Simulation summary

We ran DFT-PBEsol on Ru4Al5Ge (space group Cmmm) and found that its calculated band gap Eg is 0.00 eV.